DFT results

CH3OH(ads) → CH2OH(ads) + H(ads) on Al-terminated θ-phase CuAl2(001)
functional: harmonic transition-state theory on rev-vdW-DF2
remark: this method missed its lab check on barriers
log10 of the forward rate constant in s⁻¹ (200 °C): -3.0
log10 of the forward rate constant in s⁻¹ (300 °C): -0.3
log10 of the forward rate constant in s⁻¹ (400 °C): 1.5
log10 of the backward rate constant in s⁻¹ (300 °C, per site at unit coverages): 1.9
log10 of the reaction probability per collision from the gas (300 °C): -10.0

the reaction cyclo[CCH(O)CH2CH2CCHCH2CH]* → cyclo[CCH(O)CH2CH2CCHCHCH]* + H* on Rh(111)
functional: harmonic transition-state theory on optB88-vdW//rev-vdW-DF2
remark: the same calculation in rev-vdW-DF2 missed its lab check on barriers
log10 of the forward rate constant in s⁻¹ (200 °C): 7.5
log10 of the forward rate constant in s⁻¹ (300 °C): 8.5
log10 of the forward rate constant in s⁻¹ (400 °C): 9.2
log10 of the backward rate constant in s⁻¹ (300 °C, per site at unit coverages): 2.3

*AlH3Cl → *AlH3 + *Cl on the Al/Co-terminated CoAl(110) facet
functional: harmonic transition-state theory on RPBE//rev-vdW-DF2
log10 of the forward rate constant in s⁻¹ (200 °C): 10.6
log10 of the forward rate constant in s⁻¹ (300 °C): 11.0
log10 of the forward rate constant in s⁻¹ (400 °C): 11.3
log10 of the backward rate constant in s⁻¹ (300 °C, per site at unit coverages): 10.6

the reaction cyclo[C(CH2CH3)CH2CH2CH2CHCH]* → cyclo[C(CH2CH3)CH2CH2CHCHCH]* + H* on Ru(0001)
functional: harmonic transition-state theory on optB88-vdW//rev-vdW-DF2
remark: the same calculation in rev-vdW-DF2 missed its lab check on barriers
log10 of the forward rate constant in s⁻¹ (200 °C): 7.6
log10 of the forward rate constant in s⁻¹ (300 °C): 8.7
log10 of the forward rate constant in s⁻¹ (400 °C): 9.5
log10 of the backward rate constant in s⁻¹ (300 °C, per site at unit coverages): 5.7

reaction Ta((CH3)3CN)(N(CH3)2)3* → Ta((CH3)3CN)(CH3NCH2)(N(CH3)2)2* + H* on N-terminated ε-TaN(10-11)
functional: harmonic transition-state theory on RPBE//rev-vdW-DF2
log10 of the forward rate constant in s⁻¹ (200 °C): 10.9
log10 of the forward rate constant in s⁻¹ (300 °C): 11.3
log10 of the forward rate constant in s⁻¹ (400 °C): 11.6
log10 of the backward rate constant in s⁻¹ (300 °C, per site at unit coverages): 1.9
log10 of the reaction probability per collision from the gas (300 °C): -3.3

reaction Mo(N(CH3)2)4* + H* → Mo(N(CH3)2)3* + HN(CH3)2* on Mo(110) precovered with 11.4 H per nm², periodic surface cell of 1.75 square nanometres
functional: harmonic transition-state theory on r2SCAN+rVV10//rev-vdW-DF2
remark: the same calculation in rev-vdW-DF2 missed its lab check on clean surfaces' barriers; may be too fast, as any rise to the separated fragments isn't counted
log10 of the forward rate constant in s⁻¹ (200 °C, per site at unit coverages): -3.2
log10 of the forward rate constant in s⁻¹ (300 °C, per site at unit coverages): -0.4
log10 of the forward rate constant in s⁻¹ (400 °C, per site at unit coverages): 1.5

*H2O → *OH + *H on the Al/Sc-terminated Al3Sc(111) facet
functional: harmonic transition-state theory on r2SCAN+rVV10//rev-vdW-DF2
remark: the same calculation in rev-vdW-DF2 missed its lab check on barriers
log10 of the forward rate constant in s⁻¹ (200 °C): 5.6
log10 of the forward rate constant in s⁻¹ (300 °C): 6.8
log10 of the forward rate constant in s⁻¹ (400 °C): 7.6
log10 of the backward rate constant in s⁻¹ (300 °C, per site at unit coverages): -3.8
log10 of the reaction probability per collision from the gas (300 °C): -0.9

CO* → C* + O* on Ir(211)
functional: harmonic transition-state theory on optB88-vdW//rev-vdW-DF2
remark: the same calculation in rev-vdW-DF2 missed its lab check on barriers
log10 of the forward rate constant in s⁻¹ (200 °C): -11.0
log10 of the forward rate constant in s⁻¹ (300 °C): -7.0
log10 of the forward rate constant in s⁻¹ (400 °C): -4.3
log10 of the backward rate constant in s⁻¹ (300 °C, per site at unit coverages): 1.1
log10 of the reaction probability per collision from the gas (300 °C): -2.2